DFT results

Formula  Symmetry  Theory  Volume [Å³ per atom]
tetragonal RbGa3F8  P4/nmm  r2SCAN+rVV10  14.0